Computed values

an isolated pair of neutral Mg and Co atoms (lowest electronic state found, the interaction energy over the bare nuclei's repulsion) was studied in scalar-relativistic r2SCAN (remark: not checked against measurements), where its ratio of the interatomic potential to the unscreened nuclear Coulomb repulsion at 0.15 Å equals 0.352, its ratio of the interatomic potential to the unscreened nuclear Coulomb repulsion at 0.2 Å equals 0.268, its ratio of the interatomic potential to the unscreened nuclear Coulomb repulsion at 0.25 Å equals 0.213, its ratio of the interatomic potential to the unscreened nuclear Coulomb repulsion at 0.3 Å equals 0.170, its ratio of the interatomic potential to the unscreened nuclear Coulomb repulsion at 0.35 Å equals 0.133 and its ratio of the interatomic potential to the unscreened nuclear Coulomb repulsion at 0.4 Å equals 0.105.
an isolated neutral Mn–As atom pair (lowest electronic state found, head-on collision, by centre-of-mass energy) was studied in scalar-relativistic ωB97M-V (remark: not checked against measurements), where its minimum interatomic separation R_min in a collision at 1 eV equals 1.850 Å, its minimum interatomic separation R_min in a collision at 3 eV equals 1.714 Å, its minimum interatomic separation R_min in a collision at 10 eV equals 1.502 Å, its minimum interatomic separation R_min in a collision at 30 eV equals 1.275 Å, its minimum interatomic separation R_min in a collision at 100 eV equals 1.010 Å and its minimum interatomic separation R_min in a collision at 300 eV equals 0.780 Å.
The etch step *MoO + *F → MoOF(g) (the Mo is an adatom, and takes F from the terrace) on Mo(110) with a terrace F coverage of 3.6 nm⁻² (1.12 nm² cell) was studied in transition-state theory on rev-vdW-DF2//r2SCAN+rVV10 (remark: not checked against measurements; the products lie above the transition state), where its log10 k for crossing the barrier at 25 °C (k in s⁻¹) equals 8.0, its log10 k for crossing the barrier at 250 °C (k in s⁻¹) equals 10.1 and its log10 k for crossing the barrier at 600 °C (k in s⁻¹) equals 11.2.
The reaction Hf(NMe2)4 → HfC8H24N4(H)* (in which the surface's O-H bond parts, with what it took from the surface in brackets; Hf(NMe2)4 = tetrakis(dimethylamido)hafnium) at a full inhibitor layer of ethanethiol (bound by EtSH + OH* → C2H5S* + H2O; 3.3 per nm²) on a-HfO2 with an OH site density of 6.7 sites/nm² (1.19 nm² cell) was studied in rev-vdW-DF2//r2SCAN+rVV10 (remark: not checked against measurements; an unconfirmed saddle; one patch of a glass that a learned potential made), where its saddle-point energy relative to the isolated reactants equals -0.53 eV, its reaction barrier from the adsorbed state equals 0.15 eV and its ΔE‡ shift of the TS level by the inhibitor (inhibited − uninhibited, best site on each) equals 1.35 eV.
MoSi2 in I4/mmm (C11b structure, in tension along [110], other stresses relaxed) was studied in r²SCAN, where its lateral strain in the [001] direction at 1% elongation equals -0.1 %, its lateral strain in the [001] direction at 2.5% elongation equals -0.3 %, its lateral strain in the [001] direction at 5% elongation equals -0.6 %, its lateral strain in the [001] direction at 7.5% elongation equals -0.8 % and its lateral strain in the [001] direction at 10% elongation equals -1.0 %.
Within PBE0-D3(BJ), the gas-phase reaction WF4 + NH3 → WF3(NH2) + HF (remark: not checked against measurements) is found to have a reaction enthalpy change, ΔH_rxn (298 K) of 39.1 kJ mol⁻¹ and a reaction entropy ΔS_r (298 K, 1 bar) of 1 J/(mol K).
A free-standing 1.75 nm thick (100) film of CoSi in P213 (32 atomic layers, both faces Co/Si-terminated and cut 0.87 Å above the next Co/Si layer, 300 K, current along the more conductive in-plane <100> axis, by projection on atomic spheres) was studied in r²SCAN (remark: magnetic here, unlike the bulk, perhaps spuriously; functionals differ widely on its moments), where its G_layer/G_total (ballistic, layer 19 from the top, Si) equals 0.2 %, its G_layer/G_total (ballistic, layer 20 from the top, Co) equals 3.1 %, its G_layer/G_total (ballistic, layer 21 from the top, Co) equals 5.3 %, its G_layer/G_total (ballistic, layer 22 from the top, Si) equals 0.3 %, its G_layer/G_total (ballistic, layer 23 from the top, Si) equals 0.4 % and its G_layer/G_total (ballistic, layer 24 from the top, Co) equals 7.1 %.
the gas-phase dissociative electron attachment e⁻ + 1-C4F8 → CF2CFCF2CF2⁻ + F (parent molecule: octafluoro-1-butene) was studied in B2GP-PLYP-D3(BJ)//ωB97X-D3(BJ) (remark: not checked against measurements), where its thermochemical threshold at 0 K equals 3.35 eV.
an extra Al atom in hydrogenated amorphous silicon carbonitride (SiCN:H) with 39% H (charge 0, mean over cells' lowest sites) was studied in r²SCAN (remark: this method missed its lab check; the glass is a bond-switching model; charge or spin leaves the guest in some cells), where its d_min(Al–X), X = any neighbouring atom equals 1.87 Å.
the reaction of H3PO4 with Ga(OH)2(H2O)–AsH2 (model compound for GaAs) that cleaves the Ga–As linkage in aqueous solution (6 further explicit waters, etchant at 1 mol/L, a path on which the metal first binds the new group) was studied in r2SCAN-D4/SMD//B3LYP-D4 (remark: this method missed its lab check; the metal has fewer neighbors than in many solids, so may react far more easily than its film; the metal may hold too few waters; ωB97M-V's barriers on metals are below measured ones), where its Δ‡G at 25 °C (greatest increase from the reactants or any preceding local minimum) equals 67.1 kJ mol⁻¹ and its log10 of the per-bond transition state theory rate in s⁻¹ at 25 °C in 1 M etchant equals 1.0.
Within r2SCAN-D4//PBE0-D3(BJ), the gas-phase reaction HfF3Cl → HfF3 + Cl (remark: not checked against measurements) is found to have a bond strength as the dissociation enthalpy at T = 298 K of 510.6 kJ mol⁻¹.
Within RPBE//r2SCAN+rVV10, the reaction ZnCl2(THF)* + THF(g) → ZnCl2(THF)2* at a top Zn atom (originally bonded to 3 O) on bare wurtzite ZnO(10-10) (1.34 nm² cell) (remark: not checked against measurements; a state may be metastable) is found to have a ligand-uptake reaction energy of 0.22 eV.
Within HSE, V_O–N complex near the a-HfO2/a-InGa3Zn2O8 interface (0.1 Å into the amorphous HfO2 from interface 2) (remark: one site in one model; a metastable level; the glass itself may hold the carrier; includes a wider rearrangement of the stack; this method missed its lab check) is found to have a +3/+2 CTL referenced to the VBM of amorphous InGa3Zn2O8 of 1.98 eV and a +2/+1 CTL referenced to the VBM of amorphous InGa3Zn2O8 of 1.91 eV.
Within LAK on r2SCAN geometries, a Ga atom (bonded to 5 O; 3.59 Å from the defect) at interstitial H (charge +1; as a hydroxyl; nearest metals Ga at 2.3 Å, Ga at 2.6 Å, Ga at 2.6 Å, Ga at 2.7 Å and Ga at 2.9 Å) in amorphous In-Ga oxide (In:Ga = 1:5) (remark: such values missed their lab check; a learned potential made the glass) is found to have a ⁷¹Ga QCC (C_Q) of 17.7 MHz.
An O atom (bonded to 1 In, 1 Ga and 1 Zn at 1.88 to 2.09 Å) in low-density a-InGaZnO4 (ρ = 4.75 g/cm³) (defect-free, quenched sample 1) was studied in r²SCAN (remark: such values missed their lab check; a learned potential made the glass), where its NQCC C_Q for ¹⁷O equals 4.59 MHz and its electric-field-gradient (EFG) asymmetry η equals 0.31.
the gas-phase dissociative ionization e⁻ + SiH(NHtBu)2 → Si(NHtBu)2⁺ + H + 2 e⁻ was studied in ωB97M-V//ωB97X-D3(BJ) (remark: not checked against measurements), where its thermochemical threshold at 0 K equals 9.03 eV.
N on O's site in amorphous In-Ga-Zn oxide (In:Ga:Zn = 2:1:1) (at an O site originally bonded to Ga at 1.83 Å, Ga at 1.88 Å, In at 2.12 Å) was studied in HISS (remark: a learned potential made the glass; not checked against measurements, and a related check on crystals missed; one site in one model), where its (+/-) transition level below the conduction band equals 1.07 eV and its (+/-) transition level above the valence band equals 2.16 eV.
Within HSE06 ΔSCF on r2SCAN+rVV10 geometries, an F atom (bonded to Al of the surface; 2.3 Å above the adsorbate-free surface's top heavy atom) of reacted WF6 (split into F4W (on Al and O) and 2 × F (on Al)) on bare (0001) surface of α-Al2O3 (coverage 0.73 per nm²) (remark: not checked against measurements; other products may be lower) is found to have a F 1s binding energy shift relative to F bonded to W in gas-phase WF6 of -4.19 eV.
Within DFT-LDA, an SnS-type monolayer of SnTe (at +2% biaxial strain, relaxed from a polar start) (remark: not checked against measurements) is found to have a normal component of the 2D stress tensor along armchair (tension-positive convention) of 1.18 N/m and a 2D stress σ along the zigzag direction (σ > 0 for tension) of 1.35 N/m.
the aqueous half-reaction [Cu(CH2N5)(H2O)5]⁺ + e⁻ ⇌ [Cu(CH2N5)(H2O)] + 4 H2O (ligand, in any protonation state: 5-aminotetrazolate) was studied in r2SCAN-D4/SMD//B3LYP-D4 with no outer waters and a literature proton hydration energy (remark: the same calculation in ωB97M-V/SMD missed its lab check; the method's mean absolute error on like measurements is 0.26 V), where its standard electrode potential vs SHE equals 0.42 V.
An inhibitor layer of butylphosphonic acid (bound by BuPO3H2 + OH* → PC4H10O3* + H2O) on a-SiO2 with an OH site density of 4.1 sites/nm² (1.45 nm² cell) was studied in ωB97M-V//r2SCAN+rVV10 (remark: r2SCAN+rVV10 missed its lab check on layers' densities and losses; one patch of a glass that a learned potential made; the reference surface relaxed to a lower form; the slab has a lower form), where its reaction energy per additional molecule on increasing the coverage from 0 to 0.7 nm⁻² equals -0.95 eV, its reaction energy per additional molecule on increasing the coverage from 0.7 to 1.4 nm⁻² equals -0.71 eV, its reaction energy per additional molecule on increasing the coverage from 1.4 to 2.1 nm⁻² equals -0.46 eV, its reaction energy per additional molecule on increasing the coverage from 2.1 to 2.8 nm⁻² equals -1.09 eV, its reaction energy per additional molecule on increasing the coverage from 2.8 to 3.4 nm⁻² equals -0.76 eV and its reaction energy per additional molecule on increasing the coverage from 3.4 to 4.1 nm⁻² equals 0.24 eV.
Ru(CH3)Cl(CO)3/Ru(0001) was studied in optB88-vdW//rev-vdW-DF2 (remark: the same calculation in rev-vdW-DF2 missed its lab check), where its formation energy relative to Ru(s), CH4(g), H2O(g), HCl(g) and H2(g) equals 2.58 eV.
The reaction Hf-O + NH3 → Hf-NH2 + H-O of one molecule with one Hf-O bond in amorphous HfSiO4 (at one 2.07 Å bond picked as typical, with the attacked Hf bonded to 6 O, and the leaving O to 1 Si and 2 Hf at angles of 100° and 141° to the bond) was studied in r2SCAN+rVV10 (remark: this method missed its lab check on reaction energies; a learned potential made the glass; other bonds change too; the search is unsure in glasses with a metal; the attacked bond doesn't fully break), where its reaction energy ΔE referenced to the isolated molecule and the bare glass, negative if favorable equals 0.52 eV.
Within GGA-PBEsol, adsorbed atomic O on the (111) surface of Cu in Fm-3m (unreconstructed, with the B step (close-packed, with a triangular microfacet), on the vicinal (332) surface with terraces 11.7 Å wide, one O per 7.6 Å of step, with O at the step, bonded to 1 Cu of the step's edge, 1 Cu of the terrace and 2 Cu of the step's foot) is found to have a vertical distance above the unrelaxed step edge of -0.73 Å, a lateral offset from the unrelaxed step edge toward the lower terrace of 1.62 Å and a minimum O-Cu distance of 1.90 Å.